Computed values

r2SCAN+rVV10 predicts that the reaction Sc* + F* + CH3SH(g) → Sc(SCH3)* + HF(g) at a top Sc atom (originally bonded to 5 F) on fivefold-coordinated site on ScF3(100) (1.62 nm² cell) (remark: not checked against measurements; includes a rearrangement of the surface) has a reaction energy of the ligand's uptake of 0.55 eV.

r2SCAN+rVV10 predicts that a C atom (in a molecule with no bond to the surface; bonded to 3 H and C; one of 6 alike) of intact adsorbed W(NtBu)2(NMe2)2 on hydroxylated α-Al2O3(0001), with 15.3 bridging OH per nm² (coverage 0.73 per nm²) has a shortest bond length C-H of 1.09 Å, a longest bond length C-H of 1.10 Å, a bond length C-C of 1.54 Å and a height above the adsorbate-free surface's top heavy atom of 3.2 Å.

HSE06 on r2SCAN geometries predicts that an O atom (neighbours In at 2.05 Å (which has 7 O), In at 2.09 Å (5 O), Ga at 2.11 Å (5 O), In at 2.14 Å (5 O); 2.52 Å from the defect) at interstitial H (charge -1; as H on metal; nearest metals Ga at 1.6 Å, In at 2.1 Å, In at 2.6 Å, In at 3.2 Å and In at 3.5 Å) in amorphous indium-gallium oxide (2:1 In:Ga) (remark: such values missed their lab check; a learned potential made the glass; usually not the lowest form at this charge) has a quadrupole coupling C_Q of ¹⁷O of 2.23 MHz and a field-gradient asymmetry η of 0.58.

rev-vdW-DF2 gives HCO(ads) on C2H5-precovered Ru(0001) with a C2H5 areal density of 5.9 × 10^14 cm⁻² (1.02 nm² cell) (remark: the layer rearranges into a higher form than its reference, and a lower one may exist; an adsorbed state may be short-lived) a net Bader charge on the adsorbate of -0.64 e, a work function change on adsorption of 0.22 eV and a highest harmonic wavenumber of the adsorbate of 2855 cm-1.